Calculated properties

Pb$_3$S$_2$Te (P$\bar{3}$m1) by PET-OMAD-S (machine-learned potential) → ΔE$_f$ -0.48 eV per atom
monoclinic InNbO$_4$ by hybrid DFT (HSE06) → calculated band gap 4.87 eV